First-principles data

low-density non-crystalline InGaZnO$_4$ (mass density 4.75 g/cm³), Ga atom (bonded to 4 O at 1.82 to 1.87 Å), defect-free, quenched sample 4 by r2SCAN with semicore states (remark: such values missed their lab check; a learned potential made the glass) => C_Q(⁷¹Ga) 11.1 MHz